{"compound": "trigonal Nb2Ta6Ti", "space_group": "P-3m1", "system": "(11-21) slab", "method": "r2SCAN meta-GGA", "surface energy [J m-2]": 2.63}